Formula  Symmetry  Case  Functional  Remark  Result
amorphous InGaZnO_x (In/Ga/Zn molar ratio 3/1/1)  -  In atom (bonded to 6 O; 2.57 Å from the defect) at interstitial H (charge -1; as a hydroxyl; nearest metals Zn at 2.5 Å, In at 2.6 Å, In at 2.6 Å, Ga at 2.6 Å and In at 2.9 Å)  r²SCAN  such values missed their lab check, which had only other elements; a learned potential made the glass; metals trap two of the electrons, and in HSE06 such forms are almost never as stable as charge +1; includes a lasting rearrangement of the glass  ¹¹⁵In C_Q 140 MHz; EFG tensor asymmetry 0.41
cubic BaSnO₃ (barium stannate)  Pm3̄m  cubic perovskite structure, in tension along [111], other stresses relaxed  r²SCAN  not checked against measurements; in r2SCAN an instability sets in before the peak  critical engineering strain εc at peak tensile stress 35 %
clean rutile SnO₂(110) slab  -  ordered monolayer of the sulfonic acid C12H26O3S (R-SO3H → RSO3* + H*, R = dodecyl, H* on a surface anion), 3.11 molecules per nm², 2 per cell  rev-vdW-DF2  sensitive to the slab's thickness  number of gauche torsions along the tails, Ng 0 per cell; mean number of surface anchoring bonds 1.5 per molecule; mean O_ads–Sn_surf bond length 2.17 Å
CH₃C/Rh(100)  -  1.16 nm² cell  rev-vdW-DF2  -  E_form per adsorbate (mean, 0.9 nm⁻², reference states CH₄(g), H₂(g)) 0.75 eV; E_form per adsorbate (mean, 3.4 nm⁻², reference states CH₄(g), H₂(g)) 0.77 eV; E_form per adsorbate (mean, 5.2 nm⁻², reference states CH₄(g), H₂(g)) 0.81 eV; E_form per adsorbate (mean, 6.9 nm⁻², reference states CH₄(g), H₂(g)) 0.85 eV; E_form per adsorbate (mean, 7.7 nm⁻², reference states CH₄(g), H₂(g)) 1.02 eV; E_form per adsorbate (mean, 8.6 nm⁻², reference states CH₄(g), H₂(g)) 1.18 eV